When triclinic Al1 As4 Ga10 In1 Sb8 (P1) is calculated with DFT-PBEsol, the energy of mixing from Ga5AlSb4As2 and Ga5InSb4As2 in the Cm structure is -0.231 meV/atom.